{"compound": "Zr/Rh(100) (single adatom)", "method": "transition-state theory on PBEsol with r2SCAN+rVV10's prefactor", "remark": "the same calculation in r2SCAN+rVV10 missed its lab check on barriers", "rate per path of hopping in the easiest direction (25 °C) [s⁻¹]": 0.041, "rate per path of hopping in the easiest direction (100 °C) [s⁻¹]": 23, "rate per path of hopping in the easiest direction (250 °C) [s⁻¹]": 31000, "rate per path of hopping in the easiest direction (400 °C) [s⁻¹]": 1.7e+06}
{"compound": "zincite (ZnO)", "system": "substitutional Na on the Zn site neighboring an O vacancy defect, net spin 1 μB at charge 0 and 0 μB at charge -1", "method": "HISS + one-dimensional multiphonon theory with HSE06 coupling", "remark": "one charge is never the lowest (negative U); near or past the s-wave limit, so it only shows fast capture; such values missed their lab check badly, and real capture can be far faster", "direct multiphonon capture cross-section at 300 K (electron capture at charge 0) [cm²]": 1e-13}
{"compound": "amorphous oxide of In and Ga in the atomic ratio 1:5", "system": "Ga atom (neighbours O at 1.86, 1.88 and 1.92 Å; H at 1.54 Å; nearest metal Ga at 3.16 Å; 1.54 Å from the defect) at an O vacancy holding one H (charge -1; as H on metal; the missing O was bonded to 1 In and 2 Ga; nearest metals Ga at 1.7 Å, In at 1.9 Å, Ga at 2.1 Å, Ga at 3.1 Å and Ga at 3.6 Å)", "method": "HSE06 on r2SCAN geometries", "remark": "such values missed their lab check; a learned potential made the glass; metals trap two of the electrons, and in HSE06 such forms are almost never as stable as charge +1", "quadrupole coupling C_Q of ⁷¹Ga [MHz]": -23.6, "field-gradient asymmetry η": 0.53}
{"compound": "hydroxyl-terminated α-Al2O3(0001) at a bridging OH coverage of 15.3 nm⁻²", "system": "Cl atom (bonded to W; accepting 2 H bonds from O; one of 3 alike) of intact adsorbed WOCl4, coverage 0.73 per nm²", "method": "r2SCAN+rVV10", "remark": "a bond of the surface opens", "bond length Cl-W [Å]": 2.35, "shortest hydrogen-bond length from H to its acceptor (accepted from O) [Å]": 2.16, "height above the adsorbate-free surface's top heavy atom [Å]": 2.8}
{"compound": "β-Si3N4(0001) surface terminated with 6.0 NH2 and 6.0 NH per nm²", "system": "band of the symmetric C-H stretch of CH2 bonded to C and Si (mixed with the symmetric C-H stretch of CH3 bonded to O; one mode per cell) at the reacting site after the step N-H* + Si(nPr)(OMe)3 → N-Si(nPr)(OMe)2* + MeOH, 1.5 nm² cell", "method": "r2SCAN+rVV10", "remark": "the product may have lower forms", "mean length of the stretching bonds [Å]": 1.100, "Cartesian force constant between the bond's two atoms (along the bond) [eV/Å²]": 28.4, "share of the named motion in the band [%]": 73}
{"compound": "Ni2Al3", "space_group": "P-3m1, trigonal", "system": "Cu diffusion via vacancies, on Ni's site, paired with a vacancy of Ni, rich limits set by the pure elements or spontaneous vacancies, ignoring other compounds", "method": "r²SCAN", "remark": "this method missed its lab check; diffusion in real samples may be far faster", "activation energy of diffusion with equilibrium vacancies (Ni-rich) [eV]": 4.92, "activation energy of diffusion with equilibrium vacancies (Al-rich) [eV]": 3.32}
{"compound": "a-InGaZnO (In:Ga:Zn = 1:4:1)", "system": "O atom (neighbours Ga at 1.80 Å (which has 4 O), Ga at 1.92 Å (6 O), Ga at 1.93 Å (5 O)), defect-free, quenched sample 2, 1 eV broadening, energy scale calibrated to ZnO's measured peak", "method": "r2SCAN with a full core hole", "remark": "not checked against measurements; a learned potential made the glass", "peak cross-section of the O K-edge absorption (1st of 3 peaks) [Mb]": 0.80, "peak cross-section of the O K-edge absorption (2nd of 3 peaks) [Mb]": 0.94, "peak cross-section of the O K-edge absorption (3rd of 3 peaks) [Mb]": 0.91}
{"compound": "single Zn adatom on clean TiC(100)", "method": "transition-state theory on RPBE", "remark": "the same calculation in r2SCAN+rVV10 missed its lab check on barriers; the search for paths was incomplete; the prefactor is assumed, and may be tenfold off; only a scale, as the barrier is under 3 kT", "rate per path of hopping in the easiest direction (25 °C) [s⁻¹]": 1.3e+12, "rate per path of hopping in the easiest direction (100 °C) [s⁻¹]": 2.2e+12, "rate per path of hopping in the easiest direction (250 °C) [s⁻¹]": 4.5e+12, "rate per path of hopping in the easiest direction (400 °C) [s⁻¹]": 7e+12}
{"compound": "the reaction acac* + HI* → Hacac* + I* on Cu(111)", "system": "Hacac: acetylacetone (enol), acac: acetylacetonate", "method": "rev-vdW-DF2", "remark": "this method missed its lab check; no saddle, as the path falls straight to the products; the top lies below the separated reactants or products", "energy of the proposed path's top above the separately adsorbed reactants [eV]": -0.12}
{"compound": "HfZrO4", "space_group": "Pc, monoclinic", "system": "substitutional C on the O site neighboring substitutional Mg on the Hf site, polar orthorhombic phase, Hf and Zr in alternate (001) planes, charge -1, spin 1/2, on the O site with 2 Hf and 1 Zr at a mean 2.11 Å, about C1 symmetry, nucleus: C with 1 O at 1.40 Å, 1 Hf at 2.21 Å, 2 Zr at 2.31 to 2.54 Å and 1 Mg at 2.33 Å, part of the defect and with the most spin", "method": "DD-PBE0 on HSE06 geometries", "isotropic ¹³C hyperfine coupling a [MHz]": 45.7, "axial ¹³C hyperfine coupling b (A∥ = a + 2b) [MHz]": 57.9, "net spin on the atom (in its Voronoi cell) [electrons]": 0.607}
{"compound": "amorphous InGaZnO4 with 6.9 OH per nm²", "system": "band of the Ga-O stretch of OH bonded to Ga (one mode per cell) at the reacting site before the step O-H* + Si2Cl6 → O-Si(SiCl3)Cl2* + HCl (SiCl3 = trichlorosilyl), 1.2 nm² cell", "method": "GGA-PBEsol", "remark": "not checked against measurements; one small patch, and a learned potential made the glass", "infrared intensity (per cell, field normal to the surface) [km/mol]": 19}
{"compound": "2H-MoS2", "space_group": "P63/mmc", "system": "P on S's site next to Re on Mo's site, 2H polytype, at the measured lattice, charge 0", "method": "r²SCAN", "remark": "such values missed their lab check, which had only other elements", "initial-state S 2p binding-energy shift from the perfect crystal (mean over 3 atoms 2.5 Å from the defect's centre) [eV]": 0.25, "initial-state Mo 3d binding-energy shift from the perfect crystal (mean over 2 atoms 2.5 Å from the defect's centre) [eV]": -0.24, "initial-state S 2p binding-energy shift from the perfect crystal (mean over 2 atoms 3.4 Å from the defect's centre, the lower in value of 2 sorts there) [eV]": -0.02, "initial-state S 2p binding-energy shift from the perfect crystal (mean over 2 atoms 3.4 Å from the defect's centre, the higher in value of 2 sorts there) [eV]": 0.23, "initial-state Mo 3d binding-energy shift from the perfect crystal (one atom 3.4 Å from the defect's centre) [eV]": 0.07, "initial-state S 2p binding-energy shift from the perfect crystal (mean over 2 atoms 4.0 Å from the defect's centre) [eV]": -0.06}
{"compound": "addition of C2H6O2 to [WO3(OH)]⁻ in water to give [WO2(C2H4O2)(OH)(H2O)]⁻", "system": "ligand, in any protonation state: ethylene glycol", "method": "PBE0-D3(BJ)/SMD//B3LYP-D4 with no outer waters", "remark": "not checked against measurements, and ωB97M-V/SMD's mean absolute error on binding constants is 9.3 log units", "log10 of the equilibrium constant at 25 °C": -2.2}
{"compound": "fourth intermediate in the aqueous cleavage of the Si-N bond of SiF3-NHSiF3 (a cluster model of silicon nitride) by water (helped by H3PO4)", "system": "3 further explicit waters, etchant at 1 mol/L, associative path; at this point: adduct", "method": "ωB97M-V/SMD//B3LYP-D4", "Si-N Wiberg bond order (bond to the leaving group)": 0.34, "intrinsic atomic orbital charge on the central Si [e]": 1.94, "intrinsic atomic orbital charge on the leaving N [e]": -0.99}
{"compound": "3C-GaP", "system": "substitutional Be on the Ga site, charge -1, Td symmetry, local vibrational mode: the 2nd highest of 3, mostly of atoms other than the defect's Be, in a phonon gap", "method": "RPBE at r2SCAN's lattice", "remark": "its lab check passed, but had no case like this", "harmonic wavenumber (64-site cell, one k-point) [cm-1]": 321}
{"compound": "Ni", "space_group": "Fm-3m, cubic", "system": "freestanding 0.87-nm-diameter nanowire oriented along the [110] direction, 14 atoms per repeat", "method": "r2SCAN on rescaled PBEsol geometries", "remark": "not checked against measurements", "excess energy over the bulk crystal (0 K) [eV/atom]": 0.745, "excess energy per nominal surface area (0 K) [J/m²]": 2.48}
{"compound": "Al3Ir", "space_group": "P63/mmc, hexagonal", "system": "suspended (11-20)-oriented film, 1.07 nm in thickness,, 5 atomic layers", "method": "r²SCAN", "remark": "this method missed its lab check on elements' work functions", "work function [eV]": 4.64}
{"compound": "diffusion of the pair of substitutional S and a vacancy on Si sites along the coincidence interface of tetragonal MoSi2(110) with Si-terminated 3C-SiC(111)", "system": "matched at 4:9 surface cells, rotated by 0.1°, SiC strained by -2% and -2.3%", "method": "GGA-PBEsol", "remark": "the same calculation in r2SCAN missed its lab check; an idealized interface", "segregation energy from the same defect in bulk MoSi2 (negative if bound) [eV]": -1.63}
{"compound": "monoclinic ZrO2", "system": "substitutional Ru on the Zr site, charge -3, spin 1/2, about C1 symmetry, nucleus: Ru with 4 O at 1.98 to 2.13 Å and 2 Zr at 2.68 to 2.79 Å, part of the defect and with the most spin", "method": "PBEsol on HSE06 geometries", "remark": "this charge is never the stable one", "net spin on the atom (in its Voronoi cell) [electrons]": 0.856}
{"compound": "(101) surface of α-cristobalite SiO2 with 4.9 Q³ silanols/nm²", "system": "band of the bend of CH bonded to two C and Ru (mixed with the C-C stretch of CH bonded to two C and Ru; the 4th highest in wavenumber of 5 such; one mode per cell) at the reacting site before the step O-Ru(C5H5)* + H2O → O-Ru(OH)* + CpH (earlier: RuCp2 binds at O-H and loses Cp as CpH), 1.6 nm² cell", "method": "r2SCAN+rVV10", "remark": "not checked against measurements", "infrared intensity (per cell, field normal to the surface) [km/mol]": 0.0}
{"compound": "V_O with 2 N substituted for 2 adjacent O near the amorphous SiO2/amorphous InGaZnO4 interface (model 2)", "system": "0.5 Å into the amorphous InGaZnO4 from interface 2", "method": "HSE06", "remark": "one site in one model; involves a charge at which two N have bonded as N2 or its anion; the defect moves or rebonds away from this site; a nearby site is lower; a lower state of another sort isn't counted; includes a wider rearrangement of the stack; an unsure charge correction; this method missed its lab check", "transition level above valence band of amorphous InGaZnO4 (+5/+3) [eV]": 1.49}
{"compound": "Al-doped m-ZrO2 (P21/c), 12.5 cat% Al, with 3.12% compensating O vacancies", "system": "clamped to the polar phase's (001) plane at 0% biaxial strain, in its own lowest orientation, one quasi-random Zr28Al4O62 cell", "method": "r2SCAN+rVV10", "mean Born effective charge of Al [e]": 3.43, "mean Born effective charge of Zr [e]": 5.17, "mean Born effective charge of O [e]": -2.56}
{"compound": "SiO2 on Si3N4", "system": "O atom (bonded to 2 Si at 1.61 to 1.62 Å with an angle of 130°; 4.6 Å from the defect's centre; 1.6 Å into the amorphous SiO2 from the interface) at an O vacancy (charge 0; 0.2 Å into the amorphous SiO2 from the interface) in a stack", "method": "HSE06", "remark": "one small model of the interface", "intrinsic-atomic-orbital (IAO) charge of O (ground state) [e]": -0.91}
{"compound": "GaP:Si (F-43m, [Si] = 1.5×10²¹ cm⁻³, 6.25% of the Ga sublattice)", "system": "periodic array of neutral dopants, at the undoped r2SCAN lattice, no spin-orbit coupling", "method": "LAK on r2SCAN geometries", "remark": "not checked against measurements", "band velocity relative to the undoped band's (corrected for the array's band folding, at the Fermi surface)": 0.98, "spectral weight kept by the unfolded band (at the Fermi surface) [%]": 88, "share of the band on Si (at the Fermi surface) [%]": 7.1, "share of the band on the replaced atom before doping (at the Fermi surface) [%]": 3.8}